crystal & symmetry & method & bulk elastic modulus [GPa] \\
\hline
Sn2Ge3Pb3 & P3m1 & GGA-PBE & 35 \\